GGA-PBEsol predicts that the (11-20) VSiC2 surface (P3m1) (7.8 Å film) has a D(E) averaged from about 0.2 eV below to about 0.2 eV above EF of 0.343 states/eV per atom.

GGA-PBEsol gives the (10-10) surface of Ti4Al2CN (P-3m1) (10.4 Å film) a D(E) averaged from about 0.2 eV below to about 0.2 eV above EF of 0.712 states/eV per atom.

GGA-PBEsol gives a (110)-oriented film of FeRh intermetallic (about 8 Å thick, with Ti for the outermost Fe) a D(E) averaged from about 0.2 eV below to about 0.2 eV above EF of 1.027 states/eV per atom, a degree of spin polarisation around EF of -35.49 % and a largest local magnetic moment (spin contribution) of 2.961 μ_B.

GGA-PBE gives the (010) In2Sr4PN surface (Amm2) (5.9 Å film) a D(E) averaged from about 0.2 eV below to about 0.2 eV above EF of 0.684 states/eV per atom.

GGA-PBEsol predicts that the (0001) hcp Cu surface (4.1 Å film) has a D(E) averaged from about 0.2 eV below to about 0.2 eV above EF of 0.360 states/eV per atom.

GGA-PBE predicts that the (100) surface of BaNiS2 (P4/nmm) (4.4 Å film) has a D(E) averaged from about 0.2 eV below to about 0.2 eV above EF of 0.638 states/eV per atom.

GGA-PBEsol predicts that the hafnium titanium nitride HfTiN2 (P-3m1) has a D(E) averaged from about 0.2 eV below to about 0.2 eV above EF of 0.405 states/eV per atom and a Fermi velocity averaged over the Fermi surface of 4.365 10⁵ m/s.

r²SCAN+D3(BJ) gives the (11-20) TiP-type HfP surface (9.1 Å film) a D(E) averaged from about 0.2 eV below to about 0.2 eV above EF of 0.458 states/eV per atom.

GGA-PBEsol predicts that NbMo2 intermetallic (Fmmm) has a D(E) averaged from about 0.2 eV below to about 0.2 eV above EF of 0.538 states/eV per atom and a Fermi velocity averaged over the Fermi surface of 7.961 10⁵ m/s.

GGA-PBE gives the (001) surface of rock-salt InP (Fm-3m) (8.2 Å film) a D(E) averaged from about 0.2 eV below to about 0.2 eV above EF of 0.606 states/eV per atom.

LDA predicts that L12 MgAg3 (Pm-3m) has a D(E) averaged from about 0.2 eV below to about 0.2 eV above EF of 0.277 states/eV per atom and a Fermi velocity averaged over the Fermi surface of 13.01 10⁵ m/s.

GGA-PBE predicts that Li2AgCd (F-43m) has a D(E) averaged from about 0.2 eV below to about 0.2 eV above EF of 0.362 states/eV per atom and a Fermi velocity averaged over the Fermi surface of 9.334 10⁵ m/s.

GGA-PBE predicts that the (110) surface of Ta3MoCo2 intermetallic (Fmm2) (6.4 Å film) has a D(E) averaged from about 0.2 eV below to about 0.2 eV above EF of 1.198 states/eV per atom.

GGA-PBE gives the (0001) surface of Li3Ga2 intermetallic (R-3m) (18.4 Å film) a D(E) averaged from about 0.2 eV below to about 0.2 eV above EF of 0.357 states/eV per atom.

GGA-PBEsol gives the (11-20) L11 CuNi surface (8.6 Å film) a D(E) averaged from about 0.2 eV below to about 0.2 eV above EF of 1.102 states/eV per atom and a largest local magnetic moment (spin contribution) of 0.374 μ_B.

GGA-PBEsol predicts that the (110) B2 CdSc surface (7.4 Å film) has a D(E) averaged from about 0.2 eV below to about 0.2 eV above EF of 1.277 states/eV per atom.

GGA-PBE predicts that Ni2GaAl2 (P3m1) has a D(E) averaged from about 0.2 eV below to about 0.2 eV above EF of 0.265 states/eV per atom.

RPBE predicts that the (001) orthorhombic PtSi surface (Pnma) (12.0 Å film) has a D(E) averaged from about 0.2 eV below to about 0.2 eV above EF of 0.292 states/eV per atom.

LDA predicts that Si2GeSn (P3m1) (remark: doubtful) has a D(E) averaged from about 0.2 eV below to about 0.2 eV above EF of 0.049 states/eV per atom.

PBE+D3 gives the (110) surface of LiAg2Cd intermetallic (Fm-3m) (4.7 Å film) (remark: doubtful) a D(E) averaged from about 0.2 eV below to about 0.2 eV above EF of 0.382 states/eV per atom.

rVV10 gives the (001) surface of SnGe (Pmma) (12.5 Å film, hydrogen-capped) (remark: doubtful) a D(E) averaged from about 0.2 eV below to about 0.2 eV above EF of 0.072 states/eV per atom.

GGA-PBE gives the calcium aluminum silicide CaAl2Si2 (P-3m1) a D(E) averaged from about 0.2 eV below to about 0.2 eV above EF of 0.131 states/eV per atom.

optB88-vdW predicts that the (010) surface of PtPdGe2 (Pmc21) (18.4 Å film) has a D(E) averaged from about 0.2 eV below to about 0.2 eV above EF of 0.434 states/eV per atom.

LDA gives the (001) bcc K surface (15.6 Å film) (remark: doubtful: the k-mesh, or the interpolation on it, may be too coarse) a D(E) averaged from about 0.2 eV below to about 0.2 eV above EF of 0.950 states/eV per atom.